{"compound": "wurtzite GaN", "system": "magnesium–boron defect pair (Mg_Ga–B_Ga), charge 0, spin 1/2, about C1 symmetry, nucleus: Ga with 4 N at 1.88 to 1.95 Å, 1.94 Å from the atom with the most spin", "method": "HSE06", "remark": "the isotropic part lacks core polarization", "smallest-magnitude principal value of the ⁶⁹Ga hyperfine tensor [MHz]": -92.6, "gallium-69 hyperfine parameter along the principal axis of second-strongest coupling [MHz]": -94.4, "largest-magnitude principal value of the ⁶⁹Ga hyperfine tensor [MHz]": -95.3}